tetragonal TaNi [P4/nmm], Mo dopant on a Ta site, 1 out of 16 / OFR2 (remark: doubtful: it includes the strain energy of another functional's geometry) / substitution energy E_sub: 0.72 eV